Simulation summary

## CuMn3Ba2Sb3Te (#129)
r²SCAN results
formation enthalpy: -0.76 eV/atom

## Mn5Si3B (P63/mcm)
r²SCAN results
B_0: 164 GPa

## potassium ruthenium oxide (KRuO3) (#148)
r²SCAN results
net spin moment: 0.00 μB per atom

## LiAlH4 (lithium alanate) (#30)
r²SCANh results
average E_des (full H2 desorption): 0.50 eV per molecule
theoretical gravimetric H2 release capacity: 10.62 %

## ruthenium iridium oxide (RuIrO3) (#11)
r²SCAN results
remark: the magnetic order is undecided
highest magnetic moment on any atom: 0.95 μ_B
magnetization: 0.05 T
absolute value of the spin polarization at E_F: 41 %

## TaAs (P63/mmc)
r²SCAN results
net spin moment: 0.00 μB per atom

## beryllium zinc phosphide (BeZnP2) (#63)
r²SCAN results
average volume per atom: 16.5 Å3/atom

## lutetium chromium molybdenum oxide (LuCr2Mo5O12) (#146)
derived from the RPA on the spins' coupling (on r²SCAN+U's orbitals) results
RPA energy of the ferromagnetic state relative to the most stable antiparallel order: 283 meV per magnetic atom

## cadmium manganese titanium oxide (CdMn3Ti2O8) (#44), double counting: following, kelvin: 600
PBEsol+DMFT at 600 K, paramagnetic results
maximum single-axis long-lived local moment of the paramagnetic phase from DMFT: 4.83 μ_B
largest DMFT instantaneous on-site magnetic moment (z component): 4.85 μ_B

## copper aluminum nitride (CuAlN2) (#122)
HSE results
theoretical E_gap: 0.38 eV

## tantalum palladium carbide (Ta6PdC5) (#194)
r²SCAN results
formation enthalpy: -0.64 eV/atom

## Fe5N (C2221)
r²SCAN results
formation enthalpy: 0.00 eV/atom